Calculated properties

Formula	System	Theory	Mean length of the P atom's bonds to the host (in the top atomic layer) [Å]	Mean length of the P atom's bonds to the host (in the second atomic layer) [Å]	Mean length of the P atom's bonds to the host (in the third atomic layer (between the dimer rows)) [Å]	Mean length of the P atom's bonds to the host (in the third atomic layer (under a dimer row)) [Å]	Mean length of the P atom's bonds to the host (in the fourth atomic layer (between the dimer rows)) [Å]	Mean length of the P atom's bonds to the host (in the fourth atomic layer (under a dimer row)) [Å]
chlorine-covered silicon (001) 2×1 surface	neutral P atom on Si's site, periodic surface cell, 2.36 nm²	r²SCAN+rVV10	2.30	2.33	2.37	2.32	2.37	2.33